Computed values

Ag₃C₆K₂Rb [No. 12] | AM05 | mixing enthalpy with respect to P4/mmm KAgC₂ and P4/mmm RbAgC₂: 2.436 meV atom⁻¹